Computed values

crystal, symmetry, system, method, remark, result
thorium gold germanide ThAu₂Ge₂, I4/mmm, -, "r²SCAN, for the best-conducting or the mean polarisation", above a zero of ε1 at 0.90 eV that is too damped to count, lowest plasmon energy for the electric field along the most conductive direction or averaged over directions 13.44 eV
magnesium rhodium hydride MgRhH₂, P4/mmm, -, r²SCAN+rVV10, -, maximum plasma frequency over all directions 7.10 eV; range of the plasma energy ħω_p over all directions (highest minus lowest) 3.61 eV
antifluorite K₂O, -, "gap: G0W0, wavelength: 589, thickness: 500", "r²SCAN with independent particles and G0W0's gap, where absorption reaches 1 per μm", "by direct transitions alone, 0.46 eV above the indirect gap", threshold energy hν for an absorption coefficient of 1 per micron 4.15 eV
potassium gold arsenide K₃Au₃As₂, R3̄m, -, DFT-r2SCAN, -, V/N 27.7 Å^3/atom